DFT results

Compound	Theory	Remark	ΔH_rxn at 298 K [kJ mol⁻¹]
gas-phase reaction W(CH3)5(NH2) + NH3 → W(CH3)4(NH2)2 + CH4	PBE0-D3(BJ)//ωB97X-D3(BJ)	the same calculation in ωB97M-V missed its lab check on transition metals' reaction enthalpies	-95.0